Calculated properties

Crystal	Case	Method	Remark	a [angstrom]
B1-phase GaN with Mg occupying 4.17% and Hf occupying 4.17% of cation sites	unstressed, disorder represented by a single Ga44Mg2Hf2N48 quasirandom cell	r2SCAN+rVV10	not checked against measurements	4.234